Crystal, Case, Functional, Remark, Result
"hydroxylated monoclinic HfO2(001), with 7.6 bridging OH per nm²", "surface O atom (bonded to 2 Hf, and to Cl of the adsorbate; level with the adsorbate-free surface's top heavy atom) beside reacted ClF3 (split into ClF2 (on Hf and O) and F (on Hf)), coverage 0.95 per nm²", r2SCAN ΔSCF on r2SCAN+rVV10 geometries, "its lab check passed, but had no case like this; other products may be lower", initial-state part of the O 1s shift (relative to the substrate's own line) 2.87 eV
α-cristobalite SiO₂(101) with a single-silanol density of 4.9 nm⁻², "band of the Si-O stretch of O bonded to Ge and Si (mixed with the bend of OH bonded to Ge; Ge-O stretch of O bonded to Ge and Si; 2 modes per cell) at the reacting site before the step Ge-O-H* + HfCl4 → Ge-O-HfCl3* + HCl (earlier: GeCl4 binds at O-H and loses Cl as HCl, then H2O replaces the grafted group's Cl with OH, releasing HCl (three times)), 1.6 nm² surface cell", PBEsol, not checked against measurements, "infrared intensity (per cell, field normal to the surface) 360 km/mol"